First-principles data

Crystal  Space group  Functional  Shear modulus [GPa]  Young's modulus [GPa]
Hf7Ni8Sn4Sb4  I-4m2, no. 119  r2SCAN+rVV10  79  197
TlAl7Cr7HfSb8O48  C2  r2SCAN+U  109  283
Sc6Ta2C7  Fm-3m, no. 225  r2SCAN meta-GGA  136  329
ScTiCN  P4/nmm, no. 129  r2SCAN meta-GGA  181  431